Calculated properties

With LDA, we obtain for WMo (Imma) (started as C2/m) (remark: doubtful: it includes the strain energy of another functional's geometry) a relative total energy (Imma phase taken as zero) of -0.18 meV/atom.
With r2SCAN, we obtain for BaSnO<sub>3</sub> (R-3c) (remark: doubtful: it includes the strain energy of another functional's geometry) a relative total energy (Imma phase taken as zero) of 0.01 meV/atom.
With r2SCAN, we obtain for SrRuO<sub>3</sub> (Cmcm) (remark: doubtful: it includes the strain energy of another functional's geometry) a relative total energy (Imma phase taken as zero) of 89.10 meV/atom.